Calculated properties

silanol-terminated SiO2(101) in the α-cristobalite structure, αOH = 4.9 OH/nm² (single silanols only), reaction O-Hf(MeCp)2(OMe)* + H2S → O-Hf(MeCp)2(SH)* + MeOH (co-reactant's ligand exchange; following O-H* + Hf(MeCp)2Me(OMe) → O-Hf(MeCp)2(OMe)* + CH4; the grafted Hf is bonded to one O of the surface), lateral cell area of 1.63 nm² by transition-state theory on ωB97M-V//r²SCAN+rVV10 (remark: r2SCAN+rVV10 missed its lab check on barriers; a higher saddle may lie on the way) => log10 of the rate of crossing the barrier in s⁻¹ (from the gas at 1 Torr, per free site, 100 °C) -8.5, log10 of the rate of crossing the barrier in s⁻¹ (from the gas at 1 Torr, per free site, 200 °C) -6.2, log10 of the rate of crossing the barrier in s⁻¹ (from the gas at 1 Torr, per free site, 300 °C) -4.7, log10 of the rate of crossing the barrier in s⁻¹ (from the gas at 1 Torr, per free site, 400 °C) -3.6, log10 of the rate constant of crossing the barrier in s⁻¹ (from the adsorbed state, 100 °C) -3.7, log10 of the rate constant of crossing the barrier in s⁻¹ (from the adsorbed state, 200 °C) -0.3
Si(111), with one H on each top Si atom, etch step I(g) → I (on the site's own Ge), with the surface's Ge-I parted (the first reaction of I• near the Ge-Si back bond of (*Si)GeI3), 1.15 nm² cell by transition-state theory on HSE06-D3(BJ)//r²SCAN+rVV10 with a CCSD(T) cluster correction (remark: this method missed its lab check on barriers; a barrierless path may exist; another bond may react more easily; its electronic state is in doubt; semilocal DFT tends to lower or remove radicals' barriers; without the halogen atom's spin-orbit coupling) => log10 of the rate of crossing the barrier in s⁻¹ (from the gas at 1 Torr, per free site, 25 °C) -11.5, log10 of the rate of crossing the barrier in s⁻¹ (from the gas at 1 Torr, per free site, 250 °C) -4.8, log10 of the rate of crossing the barrier in s⁻¹ (from the gas at 1 Torr, per free site, 600 °C) -1.3
F-terminated Si0.5Ge0.5(100)-(2×1) surface with one F per dimer atom, etch step (*Ge)2GeF2 + HF(g) → (*Ge)GeF3 + *GeH (HF breaking the Ge-Ge back bond; once the site has reacted with 1 F2), A = 1.22 nm² per surface cell by transition-state theory on r²SCAN+rVV10 (remark: this method missed its lab check on barriers; one random arrangement of the alloy) => log10 of the rate of crossing the barrier in s⁻¹ (from the gas at 1 Torr, per free site, 25 °C) -17.9, log10 of the rate of crossing the barrier in s⁻¹ (from the gas at 1 Torr, per free site, 250 °C) -9.0, log10 of the rate of crossing the barrier in s⁻¹ (from the gas at 1 Torr, per free site, 600 °C) -4.1, log10 of the rate constant of crossing the barrier in s⁻¹ (from the adsorbed state, 25 °C) -16.8, log10 of the rate constant of crossing the barrier in s⁻¹ (from the adsorbed state, 250 °C) -4.1, log10 of the rate constant of crossing the barrier in s⁻¹ (from the adsorbed state, 600 °C) 2.6